Computed values

[DFT (r2SCAN)] Ca18B7N7F36 (P3): formation energy per atom = -3.62 eV per atom
[DFT (r2SCAN)] Ba3Au (P3_112): formation energy per atom = -0.43 eV per atom
[DFT (PBE)] spinel MgRh2O4 (Fd-3m), no spin: formation energy per atom = -1.26 eV per atom
[DFT (r2SCAN)] W6Co16Si7 (Fm-3m): formation energy per atom = -0.20 eV per atom
[r2SCAN+U] In4V3ReO14 (R-3m): formation energy per atom = -2.05 eV per atom
[DFT (PBE)] Cs5GdO4 (C2): formation energy per atom = -1.60 eV per atom
[DFT (r2SCAN)] Sc2ZrAs2 (P4/mbm): formation energy per atom = -1.22 eV per atom
[DFT (r2SCAN)] wurtzite indium(III) nitride (P6_3mc): formation energy per atom = -0.08 eV per atom; vs experimental value: formation enthalpy -4.1 kcal/mol (298.15 K)
[DFT (r2SCAN)] CaBeCO2F4 (C2): formation energy per atom = -2.97 eV per atom
[r2SCAN+rVV10] Tl2SiTeO6 (P-31c): formation energy per atom = -1.62 eV per atom
[r2SCAN+rVV10] AgAuCl2 (C2/m): formation energy per atom = -0.45 eV per atom
[r2SCAN+rVV10] Cu2MoI2Cl3 (Amm2): formation energy per atom = -0.70 eV per atom
[DFT (r2SCAN)] KCu2NbS4 (Pma2): formation energy per atom = -0.99 eV per atom
[DFT (r2SCAN)] Y3Fe2Si3 (Cmcm): formation energy per atom = -0.64 eV per atom
[DFT (r2SCAN)] CuFeSeS (C222): formation energy per atom = -0.39 eV per atom
[DFT (r2SCAN)] TlTaB2O6 (Cc): formation energy per atom = -2.55 eV per atom